Simulation summary

PBE+U gives GdAlPb in Cmcm a net magnetic moment of 0.00 μB per atom.
PBEsol predicts that VLiNCl in P$\bar{6}$m2 (using the LiNbNCl cell parameters) has a density of states within about 0.2 eV of the Fermi level of 0.560 states/eV per atom, a spin polarisation near the Fermi level of 53.91 % and a largest spin moment on one atom of 0.794 μB.
LDA gives Zn$_4$SO$_7$ in F$\bar{4}$3m a lowest optical phonon at the zone centre (negative if imaginary) of -46.43 cm⁻¹.
r2SCAN gives the gallium carbide Ga$_4$C in R$\bar{3}$m a volume of 18.6 Å³ per atom.
rev-vdW-DF2 predicts that CaHfCd2Sn4 in P4/mmm has a bulk modulus of 52 GPa.
r2SCAN predicts that Ba3FeNb2O9 in C2/m has a largest spin moment on one atom of 3.700 μB.
PET-OMAD-S (machine-learned potential) gives the copper gold bromide Cu$_3$AuBr$_4$ in I4/mmm (remark: without LO-TO splitting) a highest zone-center phonon frequency of 181 cm⁻¹.
PET-OMat-S (machine-learned potential) gives intermetallic AgAl$_2$NbCo$_8$ in P3m1 a shear modulus (Hill average) of 56.26 GPa, a Young's modulus (Hill average) of 151.0 GPa, an elastic constant C11 of 243.0 GPa, an elastic constant C12 of 124.8 GPa, an elastic constant C13 of 110.9 GPa and an elastic constant C33 of 255.6 GPa.